{"compound": "P21/c monoclinic phase of ZrO2 with Sn dopants occupying 37.5% of cation sites", "system": "stress-free, one quasi-random Zr20Sn12O64 cell", "method": "DFT (LDA)", "remark": "not checked against measurements; the monoclinic phase is strongly distorted", "shortest pseudocubic lattice parameter [Å]": 5.042, "intermediate pseudocubic lattice parameter [Å]": 5.110, "pseudocubic long-axis length [Å]": 5.385}